Computed values

r²SCAN run on intermetallic ScHfCuGa in F4̄3m, cubic, neutral vacant Hf site (Va_Hf), 32 atoms per supercell finished: average outward relaxation of the first-neighbor shell around the defect = 0.007 Å, largest atomic shift in the host crystal = 0.365 Å
GGA-PBEsol run on ordered Cs₀.₅Na₀.₅PbBr₃ in R3, rhombohedral, neutral interstitial Li atom (Liᵢ), 30-atom supercell, elemental reference states finished: defect formation enthalpy ΔHf = -0.4 eV
r2SCAN+D4 run on Ga₃BP₄ in Amm2, orthorhombic, neutral P interstitial (Pᵢ), 32 atoms per supercell finished: total spin magnetic moment of the cell = 0.936 μ_B, largest local spin magnetic moment μ_spin = 0.139 μ_B
GGA-PBEsol run on ordered Hf₀.₅Zr₀.₅Sb₀.₅As₀.₅ in P6̄m2, hexagonal, neutral vacant As site (Va_As), 32 atoms per supercell finished: density of electronic states g(E) within roughly 0.4 eV on either side of the Fermi level = 0.471 states/eV per atom
GGA-PBEsol run on Sr₂HgPBi in P2₁/m, monoclinic, neutral vacant Sr site (Va_Sr) (3-fold site), 30 atoms per supercell (remark: doubtful: it relaxed to a cell whose proportions differ from the given one's by over 8%) finished: calculated E_LUMO − E_HOMO = 0.000 eV
r2SCAN0 run on titanium tin oxide TiSnO₄ in I4₁md, tetragonal finished: calculated VBM–CBM gap = 4.6 eV
MGGAC run on cerium titanium oxide CeTi₂O₆ in P3̄1m, trigonal, (112̄0) surface plane, 7.6 Å thick finished: IP = 7.3 eV
HISS+SOC run on bismuth aluminum oxide BiAlO₃, (001) film, ~10 Å thick, indexed on the ordered crystal's axes, outermost Bi replaced by Y finished: calculated lowest direct bandgap = 4.363 eV
GGA-PBEsol run on intermetallic Ti₄MnAu₃ in P4/mmm, tetragonal, neutral antisite Au on the Ti sublattice (Au_Ti) (13-fold site), 32 atoms per supercell (remark: doubtful) finished: total spin magnetic moment of the cell = 4.73 μ_B, largest local spin magnetic moment μ_spin = 0.510 μ_B
r²SCAN run on intermetallic YbSn₃ in Pm3̄m, cubic (remark: doubtful) finished: density of electronic states g(E) within roughly 0.2 eV on either side of the Fermi level = 0.240 states/eV per atom, Fermi-surface average of vF = 7.748 10⁵ m/s
DFT-LDA run on ScIn2Se4 in R-3m, sheet, 1 layer finished: electron work function = 4.2 eV
r²SCAN run on ruthenium indium bismuth oxide RuIn₂BiO₈ in Cmmm, orthorhombic, neutral vacant O site (Va_O) (next to 1 Bi, 1 In and 1 Ru), 24 atoms per supercell (remark: doubtful: the cells may be in different spin or electronic states, so their differences needn't come from the stated change) finished: total spin magnetic moment of the cell = 4.046 μ_B, largest local spin magnetic moment μ_spin = 1.567 μ_B
LAK run on Ge₃Sn₂Pb₃ in Fmm2, orthorhombic (remark: doubtful: it includes the strain energy of another functional's geometry) finished: mixing energy relative to Ge₃Sn₅ and Ge₃Pb₅ in the Fmm2 structure = 26.51 meV atom⁻¹
MACE-MPA-0+D3(BJ) (machine-learned potential) run on calcium mercury oxide CaHgO₂ in C2/m, monoclinic finished: volume per atom = 17 Å³ per atom
r²SCAN run on sodium neptunium oxide Na₅NpO₆ in C2/m, monoclinic, substitutional K impurity at the Na site (K_Na) (site 3 of 3), 1 out of 15 finished: calculated largest energy gap near the Fermi level = 1.487 eV, calculated E_LUMO − E_HOMO = 1.487 eV
HSE run on V3W3Cr2, (010) film, about 8 Å thick ({110} on the underlying tetragonal axes), with Nb for the outermost V finished: calculated VBM–CBM gap = 0.0 eV
r²SCAN run on potassium nickel oxide K₃NiO₂ in P4₂/mnm, tetragonal finished: magnetic moment = 0.2 μB per atom
SevenNet-0 (machine-learned potential) run on intermetallic Sc₂ZrPd in P4/mmm, tetragonal (remark: doubtful: it relaxed to a cell whose proportions differ from the given one's by over 8%) finished: elastic stiffness coefficient c44 = 19.47 GPa, Poisson's ratio (Voigt–Reuss–Hill average) = 0.398, polycrystalline longitudinal elastic wave velocity vl = 4.059 km/s, transverse acoustic velocity vT in polycrystalline form = 1.671 km/s, Debye temperature from elastic wave velocities = 203.3 K
r²SCAN run on ordered BeZn₂S₀.₅Se₂.₅ in P3m1, trigonal, neutral antisite S on the Se sublattice (S_Se) (site 4 of 5), 48-atom supercell, elemental reference states finished: defect formation enthalpy ΔHf = -0.4 eV
HSE run on intermetallic Co₂PtNi in I4/mmm, tetragonal finished: density of electronic states g(E) within roughly 0.2 eV on either side of the Fermi level = 0.429 states/eV per atom, spin polarisation near the Fermi level = -51.70 %, largest local spin magnetic moment μ_spin = 2.233 μ_B
GGA-PBEsol run on SnGe2Si3C2 in Pm finished: calculated VBM–CBM gap = 0.0 eV
r²SCAN run on TiRhCu4 in F-43m, neutral Ti-on-Rh antisite, 24-atom cell, from the pure elements finished: defect formation enthalpy ΔHf = 0.8 eV
HSE run on W₂MoSe₂Te₄ in P6̄m2, hexagonal, neutral antisite W on the Te sublattice (W_Te) (site 2 of 2), 36 atoms per supercell (remark: doubtful) finished: total spin magnetic moment of the cell = 0.500 μ_B, largest local spin magnetic moment μ_spin = 0.173 μ_B
r²SCAN run on strontium iridium gallium silicide Sr₂Ir₂GaSi in P4mm, tetragonal, neutral vacant Ir site (Va_Ir), 24-atom supercell, elemental reference states finished: defect formation enthalpy ΔHf = 1.9 eV
GGA-PBEsol run on Cd₅HgS₄Te₂ in P1, triclinic finished: lattice constant a = 4.270 Å, b lattice parameter = 7.435 Å, unit-cell parameter c = 11.31 Å
HSE run on Zr₄SiC₂P in P6̄m2, hexagonal finished: calculated VBM–CBM gap = 0.0 eV
r²SCAN run on cesium copper sulfide CsCu₃S₂ in P3̄m1, trigonal, neutral antisite Cu on the S sublattice (Cu_S), 36-atom supercell, elemental reference states finished: defect formation enthalpy ΔHf = 4.8 eV
r²SCAN run on BiSb₃Ge₂O₁₀ in P1, triclinic (remark: doubtful) finished: CBM effective mass = 0.70 mₑ
DFT-LDA run on GeSi₃C₃Sn in Pm, monoclinic, neutral vacant Ge site (Va_Ge), 32-atom supercell, elemental reference states (remark: doubtful: it includes the strain energy of another functional's geometry) finished: defect formation enthalpy ΔHf = 1.4 eV
GGA-PBEsol run on ZnHfN2 in I-42d, (110) surface, 9.9 Å film finished: CBM depth below vacuum = 2.7 eV
SOGGA run on intermetallic MoFe₄ in P1̄, triclinic finished: calculated VBM–CBM gap = 0.0 eV
HISS run on InSbTe3 in Pnma, sheet, 1 layer finished: CBM effective mass = 0.63 mₑ